Calculated properties

PBEsol gives Bi$_2$CsMg$_2$Rb (P4mm, tetragonal) a m$_e$* of 0.07 m_0.

PET-OMAD-S (machine-learned potential) predicts that Ag$_3$Al (P$\bar{6}$m2, hexagonal) has a volume per atom of 16.3 Å^3/atom.

SevenNet-0 (machine-learned potential) predicts that Li$_2$Na$_2$O$_4$Sn (C2/m, monoclinic) (+3% [100] uniaxial strain) has a total energy per atom referenced to zero strain of 3.750 meV/atom and a uniaxial stress σ (positive in tension) of 3.192 GPa.

TM predicts that HgPb$_2$Sn$_2$Te$_5$ (Imm2, orthorhombic) has a calculated VBM–CBM gap of 0.00 eV.

r2SCAN gives SrAl2Po4 (I422) a volume per atom of 36.6 Å^3/atom.

r2SCAN gives Ba$_2$Mg$_2$S$_3$Se (Pmm2, orthorhombic) (-1% [001] uniaxial strain) a volume per atom of 26.1 Å^3/atom.

rev-vdW-DF2 gives La2InSn (P4/mmm) an electronic density of states near the Fermi level (within about 0.2 eV) of 0.858 states/eV per atom and a ⟨v$_F$⟩ of 3.000 10⁵ m/s.

PBEsol gives Hf$_2$RhZr (P4/mmm, tetragonal) an electrical resistivity at 300 K of 40.6 micro-ohm cm.

PET-MAD-S 1.6 (machine-learned potential) gives Ag$_5$Sn (R32, rhombohedral) (remark: without LO-TO splitting) a highest phonon wavenumber at q = 0 (without LO–TO splitting) of 156 cm-1.

r2SCAN predicts that CaLa$_2$O$_6$Sn (R$\bar{3}$, rhombohedral) has a Hill shear modulus of 55.95 GPa, a VRH Young's modulus of 143.8 GPa, an elastic stiffness constant C$_{11}$ of 223.3 GPa, an elastic stiffness constant C$_{12}$ of 98.60 GPa and an elastic stiffness constant C$_{13}$ of 51.69 GPa.

LDA predicts that InKMoO$_8$W (P3m1, trigonal) (remark: doubtful: it includes the strain energy of another functional's geometry) has an energy relative to the composition-weighted average of KInMo$_2$O$_8$ and KInW$_2$O$_8$ in their P$\bar{3}$m1 forms of 0.217 meV/atom.

GW (G₀W₀@HSE06) gives AlGaMgO$_4$ (Imma, orthorhombic) a calculated VBM–CBM gap of 6.55 eV.

LDA predicts that CdI$_6$Pb$_2$ (P$\bar{3}$1m, trigonal) (under biaxial strain of -1.5% in the (0001) plane) has a calculated minimum direct band gap of 2.478 eV.

MACE-MPA-0 (machine-learned potential) predicts that AuCMnSc$_2$ (P4/mmm, tetragonal) (at a pressure of 6 GPa) (remark: not the ground state) has a wavenumber of the lowest-lying optical phonon at the Brillouin zone centre (negative if imaginary) of 66.98 cm-1.

rVV10 predicts that CuEu$_2$Zn (R3m, rhombohedral) has a wavenumber of the lowest-lying optical phonon at the Brillouin zone centre (negative if imaginary) of 57.30 cm-1.

HSE06 predicts that Li$_5$O$_5$Ta (C2/m, monoclinic) has a calculated VBM–CBM gap of 5.44 eV.